DFT results

Calculations on the reaction Ta(CH3)3* → Ta(CH3)2* + CH3* on Al-terminated Al3Ta(110) with rev-vdW-DF2 (remark: this method puts whole depositions too far uphill) yield a reaction energy (each species adsorbed separately) of 0.12 eV.